First-principles data

A-type lanthanum(III) oxide, boron diffusing interstitially, path: the lowest for long-range travel within one plane, charge -1; PBEsol (remark: a change of spin could lower the barrier; a rival form or path lies close; the supercell may bias an open shell's anisotropy; not checked against measurements); lowest eigenvalue of the saddle-point elastic dipole tensor relative to the orientation-averaged ground state (positive for lattice expansion): -13.7 eV; ΔP_2 (ΔP_1 ≤ ΔP_2 ≤ ΔP_3), principal values of the saddle-point elastic dipole minus the orientation-averaged ground-state dipole, positive = expansive: -9.2 eV; ΔP_max, largest principal elastic dipole of the transition state after subtracting the orientation-averaged ground-state dipole (positive for dilatation of the crystal): -4.3 eV
sphalerite (zinc(II) sulfide), lanthanum diffusing interstitially, path: the lowest for long-range travel, charge +3; r2SCAN (remark: not checked against measurements); lowest eigenvalue of the saddle-point elastic dipole tensor relative to the orientation-averaged ground state (positive for lattice expansion): -3.1 eV; ΔP_2 (ΔP_1 ≤ ΔP_2 ≤ ΔP_3), principal values of the saddle-point elastic dipole minus the orientation-averaged ground-state dipole, positive = expansive: -0.4 eV; ΔP_max, largest principal elastic dipole of the transition state after subtracting the orientation-averaged ground-state dipole (positive for dilatation of the crystal): 8.1 eV
aluminium arsenide, calcium diffusing interstitially, path: the lowest for long-range travel, charge +2; r2SCAN (remark: not checked against measurements); lowest eigenvalue of the saddle-point elastic dipole tensor relative to the orientation-averaged ground state (positive for lattice expansion): -6.1 eV; ΔP_2 (ΔP_1 ≤ ΔP_2 ≤ ΔP_3), principal values of the saddle-point elastic dipole minus the orientation-averaged ground-state dipole, positive = expansive: 8.0 eV; ΔP_max, largest principal elastic dipole of the transition state after subtracting the orientation-averaged ground-state dipole (positive for dilatation of the crystal): 8.0 eV
hcp cobalt metal (P63/mmc), cobalt-vacancy-assisted migration of cobalt-site palladium, path: the lowest for long-range travel; PBEsol (remark: a rival form or path lies close; the same calculation in RPBE missed its lab check); lowest eigenvalue of the saddle-point elastic dipole tensor relative to the orientation-averaged ground state (positive for lattice expansion): -2.3 eV; ΔP_2 (ΔP_1 ≤ ΔP_2 ≤ ΔP_3), principal values of the saddle-point elastic dipole minus the orientation-averaged ground-state dipole, positive = expansive: 3.1 eV; ΔP_max, largest principal elastic dipole of the transition state after subtracting the orientation-averaged ground-state dipole (positive for dilatation of the crystal): 6.6 eV
calcium difluoride (Fm-3m), calcium-vacancy-assisted migration of calcium-site cadmium, path: the lowest for long-range travel, charge -2; PBEsol (remark: a rival form or path lies close; not checked against measurements); lowest eigenvalue of the saddle-point elastic dipole tensor relative to the orientation-averaged ground state (positive for lattice expansion): -1.4 eV; ΔP_2 (ΔP_1 ≤ ΔP_2 ≤ ΔP_3), principal values of the saddle-point elastic dipole minus the orientation-averaged ground-state dipole, positive = expansive: 7.3 eV; ΔP_max, largest principal elastic dipole of the transition state after subtracting the orientation-averaged ground-state dipole (positive for dilatation of the crystal): 11.9 eV
anatase titanium(IV) oxide, lanthanum diffusing interstitially, path: the lowest for long-range travel within one plane, charge +3; PBEsol (remark: a rival form or path lies close; not checked against measurements); lowest eigenvalue of the saddle-point elastic dipole tensor relative to the orientation-averaged ground state (positive for lattice expansion): -15.1 eV; ΔP_2 (ΔP_1 ≤ ΔP_2 ≤ ΔP_3), principal values of the saddle-point elastic dipole minus the orientation-averaged ground-state dipole, positive = expansive: -10.6 eV; ΔP_max, largest principal elastic dipole of the transition state after subtracting the orientation-averaged ground-state dipole (positive for dilatation of the crystal): -0.8 eV